DFT results

When Br_B in YB6 (Pm-3m, cubic) (1 out of 24) is calculated with r2SCAN meta-GGA, the electronic DOS in a window of about ±0.4 eV centered on the Fermi energy is 0.097 states/eV per atom.

When CrGe (P6/mmm, hexagonal) is calculated with r2SCAN meta-GGA, the lattice constant a is 4.982 Å, the cell parameter along the c axis is 4.145 Å, the mass density is 6.967 g cm⁻³, the ⟨d_NN⟩ is 2.502 Å and the shortest interatomic contact is 2.491 Å.

We ran HSE06 hybrid DFT on the (110) surface plane of YSc2Ni3 (P4/mmm, tetragonal) (9.0 Å thick) and found that its WF is 3.3 eV.

We ran DFT (PBEsol) on As substituting for S (site 3 of 3) in Cd6S5Se (Pmmm) (1 in 20) and found that its substitutional energy is 2.0 eV.

When a neutral Cl vacancy (site 1 of 3) in TlMo2O2Cl7 (Pmmn) (24-atom cell) is calculated with PBEsol+DMFT, the maximum long-time d-shell magnetic moment in the paramagnetic phase is 0.924 μB and the largest instantaneous d-shell moment m_inst is 1.726 μB.

We ran PBEsol+DMFT on the (110) surface plane of Mn2Ag2AsS6 (C2/m, monoclinic) (5.1 Å thick) (remark: not the ground state) and found that its theoretical energy band gap is 0.0 eV.

When H_N in WC-type TaN (with 12.5% hydrogen) is calculated with HSE06 hybrid DFT, the electronic DOS in a window of about ±0.4 eV centered on the Fermi energy is 0.261 states/eV per atom.

When the (010) surface of Ga2AlNAs2 (Cm) (5.6 Å film) is calculated with r2SCAN meta-GGA, the ionization energy is 5.4 eV.

We ran OFR2 on Zr3Re8Al (P3m1, trigonal) (remark: doubtful: it includes the strain energy of another functional's geometry) and found that its ΔH_f is -0.3 eV atom⁻¹.

When the (100) surface of Na2ZnPH (P21/m) (12.0 Å film) is calculated with DFT-LDA, the electron affinity is 1.5 eV.

When CaPdTeO6 (P312) is calculated with r²SCAN+D3(BJ)-ATM, the average volume per atom is 13 A^3/atom.

When SrHfIr2Al (I-4m2, tetragonal) is calculated with GAM, the electronic DOS in a window of about ±0.4 eV centered on the Fermi energy is 0.534 states/eV per atom.

We ran DFT (PBEsol) on the (100) surface plane of InAl4As3Sb2 (C2, monoclinic) (4.7 Å thick) and found that its ionization energy is 4.8 eV.

We ran r²SCAN+rVV10 on the (110) surface plane of Fe7Ga3 (C2/m, monoclinic) (10.5 Å thick) and found that its electronic DOS in a window of about ±0.2 eV centered on the Fermi energy is 0.477 states/eV per atom and its largest on-site spin moment is 3.003 μB.

We ran TASK on the (010) surface plane of YbBr2 (Pnnm, orthorhombic) (6.8 Å thick) (remark: 4f levels left out) and found that its theoretical energy band gap is 7.3 eV.

When the (11-20) surface plane of Ba2SrAg (R3m, rhombohedral) (6.8 Å thick) is calculated with HSE06 hybrid DFT (remark: doubtful: it includes the strain energy of another functional's geometry), the surface energy is 0.4 J/m².

When Zr_Nb (site 2 of 2) in Nb2MoO8 (P1, triclinic) (1 out of 6) is calculated with HSE06 hybrid DFT (remark: doubtful: it includes the strain energy of another functional's geometry), the substitutional energy is 1.2 eV.

We ran vdW-DF-cx on Nb substituting for Ti (site 2 of 2) in Ti2AlN (R3m) (1 in 14) and found that its electronic DOS in a window of about ±0.4 eV centered on the Fermi energy is 0.429 states/eV per atom.

We ran r2SCAN meta-GGA on Ge_Bi (site 2 of 2) in KNaBi2Ti4O12 (Amm2, orthorhombic) (1 out of 4) and found that its net μ_spin per cell is 0.999 μB and its largest on-site spin moment is 0.340 μB.

When the (101) surface plane of Y2Sc4Sn3O2 (I4/mmm, tetragonal) (12.8 Å thick) is calculated with HISS, the WF is 3.0 eV.

We ran AM05 on the (100) surface plane of Sc6RuCo (I4/mmm, tetragonal) (11.1 Å thick) (remark: doubtful) and found that its WF is 2.8 eV.

We ran r2SCAN meta-GGA on NiCuAl2 (P4/mmm, tetragonal) and found that its lattice constant a is 2.903 Å, its cell parameter along the c axis is 5.822 Å, its mass density is 5.965 g cm⁻³, its ⟨d_NN⟩ is 2.498 Å and its shortest interatomic contact is 2.479 Å.

When Y5Au2Sb (I4/mcm, tetragonal) is calculated with r²SCAN+SOC, the electronic DOS in a window of about ±0.4 eV centered on the Fermi energy is 0.763 states/eV per atom.

We ran BEEF-vdW on Pd2Au16In9 (I4mm, tetragonal) (near configuration) (remark: doubtful: it includes the strain energy of another functional's geometry) and found that its pair interaction energy (negative = attractive) is -0.044 eV.

When AuAg2Sn4 (C2/m, monoclinic) is calculated with SevenNet-0 (machine-learned potential) (remark: doubtful: it relaxed to a cell whose proportions differ from the given one's by over 8%; without LO-TO splitting), the ω_max(Γ) is 128 cm-1.

When Co5Pt3Ni6 (P3m1, trigonal) is calculated with HSE06 hybrid DFT (remark: doubtful: the cell isn't fully relaxed), the electronic DOS in a window of about ±0.4 eV centered on the Fermi energy is 0.425 states/eV per atom, the spin polarization near E_F is -40.87 % and the largest on-site spin moment is 2.282 μB.

We ran DFT (PBEsol) on the (110) surface plane of Pt2Au (I4/mmm, tetragonal) (5.9 Å thick) and found that its surface energy is 1.9 J/m².

We ran r2SCAN meta-GGA on the (001) surface plane of Co3Ni (Pmmn, orthorhombic) (12.8 Å thick) and found that its electronic DOS in a window of about ±0.2 eV centered on the Fermi energy is 0.681 states/eV per atom, its spin polarization near E_F is -66.44 % and its largest on-site spin moment is 2.036 μB.

We ran WC on a (10-10)-oriented film of Ti2Sn (thickness ~8 Å, Ga replacing the outermost Sn atoms) and found that its magnetization M is 0.1 μB per atom.

When neutral V_Cl (site 1 of 2) in Na2AgPbCl6 (R3, rhombohedral) (30 atoms/cell) is calculated with HSE06 hybrid DFT, the electronic DOS in a window of about ±0.4 eV centered on the Fermi energy is 0.174 states/eV per atom.

When neutral P_As in Al6P3AsSb2 (P3m1, trigonal) (48 atoms/cell) is calculated with HSE06 hybrid DFT, the theoretical largest spacing between adjacent energy levels near the Fermi level is 0.792 eV and the theoretical energy separation between the highest filled and lowest empty states is 0.792 eV.

We ran r²SCAN+D3(BJ) on an isolated sheet of VPdTe4 (Cm, monoclinic) (1L nanosheet) and found that its ΔH_f is -0.2 eV atom⁻¹.